DFT results

Q: What does PBEsol ΔSCF on r²SCAN+rVV10 geometries give for an O atom (in C4H10O3P; bonded to P, and to Hf of the surface; one of 2 alike) of reacted BuPO3H2 (split into C4H10O3P (on Hf) and H (on O)) on hydroxylated m-HfO2(-111) slab with 2.3 singly coordinated and 2.3 bridge-bonded OH groups per nm² of surface (adsorption density 0.76 nm⁻²) (remark: its lab check passed, but had no case like this; other products may be lower)?
A: The O 1s core-electron binding energy (CEBE) from the adsorbate-free substrate's vacuum level on a scale anchored to one measured line is 536.37 eV and the O 1s binding energy shift relative to the substrate peak is 1.02 eV.

Task: estimate the ωB97M-V//ωB97X-D3(BJ) result for the gas-phase dissociative electron attachment e⁻ + ZnCl2(thf) → ZnCl(thf) + Cl⁻ (thf: tetrahydrofuran) (remark: not checked against measurements).
Answer: thermodynamic threshold energy at 0 K 1.08 eV

Task: estimate the hybrid DFT (HSE06) result for interstitial C in wurtzite AlN (P63mc) (charge +1, spin 1/2, about Cs symmetry, nucleus: Al with 4 N at 1.86 to 1.90 Å, 4.46 Å from the atom with the most spin, mean of 2 alike) (remark: the isotropic part lacks core polarization).
Answer: smallest-magnitude principal value of the ²⁷Al hyperfine tensor 5.64 MHz, intermediate-magnitude principal value of the ²⁷Al hyperfine tensor 5.80 MHz and largest-magnitude principal component of A(²⁷Al) 7.30 MHz

Q: What does DFT (r2SCAN) give for an O atom (bonded to 1 Ga and 3 Zn; to 1 Ga and 2 Zn without the defect; 3.09 Å from the defect) at an O vacancy holding two H (charge 0; as two H on metals; the missing O was bonded to 2 Ga and 1 Zn; nearest metals Ga at 1.9 Å, Zn at 2.1 Å, Ga at 2.5 Å, Ga at 3.1 Å and Zn at 3.4 Å) in am-InGaZnO4 (remark: such values missed their lab check; a learned potential made the glass)?
A: The ¹⁷O NMR quadrupolar coupling parameter C_Q is 3.36 MHz and the asymmetry parameter η of the electric field gradient tensor is 0.61.

Task: estimate the HSE06 ΔSCF on r²SCAN geometries result for an In atom (with a share of the trapped electrons; neighbours O at 2.15, 2.19, 2.30 and 2.46 Å; nearest metal Zn at 2.64 Å; 4.89 Å from the defect) at interstitial H (charge -1; as a hydroxyl; nearest metals Zn at 2.1 Å, In at 2.4 Å, Zn at 2.5 Å, Zn at 2.6 Å and Zn at 2.9 Å) in amorphous indium gallium zinc oxide with an atomic ratio of In:Ga:Zn = 5:1:6 (remark: not checked against measurements; a learned potential made the glass; the structure isn't a minimum in HSE06; it may ionize in a larger cell; metals trap two of the electrons, and in HSE06 such forms are almost never as stable as charge +1; includes a lasting rearrangement of the glass; without the cell's charged background, about 0.2 eV higher per unit of positive charge).
Answer: In 3d XPS binding energy shift vs. the mean over In atoms in the defect-free film -0.69 eV

Q: What does PBEsol ΔSCF on r²SCAN geometries give for a Si atom (bonded to 3 O at 1.66 to 1.72 Å and 1 Mo at 2.63 Å; 2.3 Å into the amorphous SiO2 from the electrode's outer plane) in a stack of metal-insulator-metal stack (amorphous SiO2, Mo(110) electrodes, O excess of 1.8 atoms/nm²) (remark: atoms' shifts narrowly missed their lab check; one small model of the interface; the stack has a lower, rebuilt form; the shift's zero is unsure by a few tenths of an eV; the frozen core made Si's shifts 12% too large in test molecules)?
A: The silicon 2p binding energy minus its average over the amorphous SiO2 region 3 to 5.5 Å away from the metal is -1.47 eV, the initial-state part of the Si 2p XPS chemical shift, measured from the mean peak position 3–5.5 Å away from the metal in the amorphous SiO2 is -0.08 eV and the final-state term of ΔE_B(Si 2p) relative to the mean line 3–5.5 Å from the metal in a-SiO2 is -1.39 eV.

Task: estimate the r²SCAN+rVV10 result for an N atom (bonded to N, and to Ru of the surface) of intact adsorbed N2O on clean RuAl(110) (adsorption density 1.00 nm⁻²) (remark: at best metastable, as a reacted form is lower).
Answer: bond distance R(N–N) 1.21 Å, N–Ru bond length to the surface 1.88 Å and vertical distance above the highest heavy atom of the adsorbate-free surface 2.0 Å

Task: estimate the DLPNO-CCSD(T)/CBS//B3LYP-D4 plus ωB97M-V/SMD solvation with no outer waters result for the solution-phase equilibrium C3H3N2⁻ + [Sn(H2O)5]²⁺ ⇌ [Sn(C3H4N2)(OH)(H2O)2]⁺ + 2 H2O (solvent: water) (ligand, in any protonation state: pyrazole) (remark: the same calculation in ωB97M-V/SMD missed its lab check; the method's mean absolute error on like measurements is 9.5 log units).
Answer: log₁₀ K_bind (25 °C) 23.8

Task: estimate the transition-state theory on optB88-vdW//r²SCAN+rVV10 result for butanethiol adsorbed on (0001) face of beta-Si3N4 carrying 6.0 silicon-hydrogen bonds and 6.0 NH groups per square nanometre (A = 1.50 nm² per cell) (remark: not checked against measurements).
Answer: Arrhenius activation energy E_a,des for desorption of the intact molecule, T = 250 °C 0.57 eV, log10 of the rate coefficient for molecular desorption in s⁻¹ at 150 °C 9.9, log10 of the rate coefficient for molecular desorption in s⁻¹ at 250 °C 11.2, log10 of the rate coefficient for molecular desorption in s⁻¹ at 350 °C 12.1 and log10 of the rate coefficient for molecular desorption in s⁻¹ at 450 °C 12.7

Q: What does harmonic transition-state theory on RPBE//rev-vdW-DF2 give for the CH2CH_ads → CH2_ads + CH_ads step on the Ru/Si-terminated surface of CsCl-type RuSi(110)?
A: The log10 of the forward rate coefficient in s⁻¹ at 200 °C is -3.8, the log10 of the forward rate coefficient in s⁻¹ at 300 °C is -0.9, the log10 of the forward rate coefficient in s⁻¹ at 400 °C is 1.2 and the log10 of the site-normalized backward rate constant in s⁻¹ at unit coverages, 300 °C is 7.7.

Task: estimate the binary-encounter-Bethe (BEB) theory on Hartree-Fock orbitals with an ωB97M-V threshold result for gaseous RhH(CO) (name: carbonylhydridorhodium) (remark: not checked against measurements; Hartree-Fock's electronic state may differ from DFT's).
Answer: total electron impact ionisation cross-section at 10 eV 0.269 Å², total electron impact ionisation cross-section at 12 eV 0.779 Å², total electron impact ionisation cross-section at 15 eV 1.91 Å², total electron impact ionisation cross-section at 20 eV 3.68 Å², total electron impact ionisation cross-section at 30 eV 6.32 Å² and total electron impact ionisation cross-section at 50 eV 8.51 Å²

Q: What does DLPNO-CCSD(T)/CBS//B3LYP-D4 plus ωB97M-V/SMD solvation give for the solution-phase reaction HCl + Si(OH)3(NH2) → NH3 + SiCl(OH)3 (solvent: water) (undissociated solutes at 1 mol L⁻¹ in pure water, no explicit solvent molecules) (remark: checked against only a few measurements)?
A: The free-energy change ΔG from reactants to products at 25 °C is -34.6 kJ/mol.